| Formula | System | Theory | Result |
|---|---|---|---|
| reactant complex (RC) for the abstraction MoOF$_4$(g) + H(g) → MoOF$_3$(g) + HF(g) | doublet | ωB97X-D3(BJ) | Mo-F bond length (bond that breaks during the reaction) 1.83 angstrom; Mayer bond order of the Mo–F bond broken in the reaction 0.90; H-F bond distance (bond that forms during the reaction) 3.50 angstrom; H-F Mayer bond order (bond formed by the reaction) 0.00 |
| the reaction CH2N* → HCN* + H* on Si-terminated C54-TiSi2(111) | - | RPBE//rev-vdW-DF2 | activation barrier relative to the adsorbed reactant 0.75 eV |